Calculated properties

We ran rev-vdW-DF2 on Cu(CH3N(CH3)CH2CH(CH2)O)(dmap) adsorbed on Al-terminated θ-CuAl2(001) (dmap: 1-dimethylamino-2-propoxide) (remark: a bond is so stretched that an adsorbate may be little more than its pieces) and found that its q_Bader(ads) is -2.43 e, its adsorption-induced work function change at a coverage of one adsorbate per 1.83 nm² is -1.10 eV and its highest adsorbate normal-mode frequency (harmonic approximation) is 3071 1/cm.

When Ir(acac)3* on Ir(111) with 7.4 Si* per nm² (1.61 nm² cell, acac: acetylacetonate) is calculated with rev-vdW-DF2, the q_Bader(ads) is -1.33 e, the work-function difference between the surface with and without the adsorbate is -0.84 eV and the highest adsorbate normal-mode frequency (harmonic approximation) is 3107 1/cm.

We ran r2SCAN+rVV10 on aniline adsorbed on bare MgO(100) (molecular adsorbate, areal density 0.71 nm⁻²) and found that its total Bader charge summed over the adsorbate atoms, net of nuclear charge is -0.04 e and its VL shift upon adsorption is -0.36 eV.

We ran rev-vdW-DF2 on CH3N adsorbed on the Ni/Si termination of NiSi(111) and found that its q_Bader(ads) is -1.45 e, its adsorption-induced work function change at a coverage of one adsorbate per 1.16 nm² is -0.27 eV and its highest adsorbate normal-mode frequency (harmonic approximation) is 3000 1/cm.

When Ru(cymene) adsorbed on Ru(0001) (cymene: p-cymene) is calculated with rev-vdW-DF2, the q_Bader(ads) is 0.25 e, the adsorption-induced work function change at a coverage of one adsorbate per 1.59 nm² is -1.05 eV and the highest adsorbate normal-mode frequency (harmonic approximation) is 3118 1/cm.

We ran r2SCAN+rVV10 on RuCp2 adsorbed on a free monolayer of MoS2 (molecular adsorbate, areal density 0.72 nm⁻²) and found that its total Bader charge summed over the adsorbate atoms, net of nuclear charge is 0.03 e and its VL shift upon adsorption is -0.21 eV.

When N2 adsorbed on TiN(111) terminated by a complete O layer on the sites of the next N layer (molecular adsorbate, areal density 1.08 nm⁻²) is calculated with r2SCAN+rVV10 (remark: an idealized termination), the total Bader charge summed over the adsorbate atoms, net of nuclear charge is 0.00 e and the ΔΦ_ads is -0.01 eV.

When Ru(CO)3 adsorbed on the Al-terminated RuAl(100) surface is calculated with rev-vdW-DF2, the q_Bader(ads) is -1.82 e, the adsorption-induced work function change at a coverage of one adsorbate per 1.07 nm² is 1.36 eV and the highest adsorbate normal-mode frequency (harmonic approximation) is 1935 1/cm.